Computed values

(210) twin GB in NiSi (MnP prototype); r²SCAN; minimum Ni-Ni distance 2.53 Å; closest Ni-Si approach 2.25 Å; minimum Si-Si distance 2.56 Å